Simulation summary

Ar at the Σ17 (410)[001] symmetric tilt grain boundary in fcc Cu, substituting for Cu 1.5 Å from the boundary plane, one solute atom per 0.79 nm² | DFT-r2SCAN (remark: this method missed its lab check; the solute relaxes over 1 Å off that site) | solute binding energy relative to a substitutional site in bulk Cu, negative if bound: -1.64 eV
Zn at the Cu(111)/N-terminated wurtzite AlN(000-1) coincidence interface, substituting for Cu 0.8 Å from the interface plane, one solute atom per 0.72 nm², matched at 13:9 surface cells, rotated by 13.9°, AlN strained by -2.2% and -2.2% | DFT-r2SCAN (remark: not checked against measurements; an idealized interface, with no sites tried inside the AlN; the cell's two interfaces act on each other across the thin layer) | solute binding energy relative to a substitutional site in bulk Cu, negative if bound: -0.45 eV
interfacial Si at coincident Cu(111)/Ti(0001), substituting on the most compressed Cu site, one solute atom per 0.66 nm², matched at 4:3 surface cells, rotated by 30°, Ti strained by -0.6% and -0.6% | DFT-r2SCAN (remark: not checked against measurements; an idealized interface, with no sites tried inside the Ti) | solute binding energy relative to a substitutional site in bulk Cu, negative if bound: -0.05 eV